First-principles data

We ran r²SCAN on Hf4WN4 (I4/m) (+1.2% biaxial strain in the (100) plane) and found that its density of states within about 0.2 eV of the Fermi energy is 0.156 states/eV per atom and its mean in-plane stress (negative in compression) is 6.178 GPa.

When Hf6MoCu (Pmmm) (on the lattice of Ti6MoCu) is calculated with rev-vdW-DF2, the density of states within about 0.2 eV of the Fermi energy is 0.840 states/eV per atom.

When MoCo2Ti (I4/mmm) is calculated with PBEsol, the density of states within about 0.2 eV of the Fermi energy is 1.118 states/eV per atom and the average v_F is 3.360 10⁵ m/s.

When Co4PtRh3 (R3m) (at 2.5 GPa) is calculated with r²SCAN, the density of states within about 0.2 eV of the Fermi energy is 1.093 states/eV per atom, the electron spin polarization in an energy window around E_F is -40.96 % and the maximum local spin moment is 2.112 μB.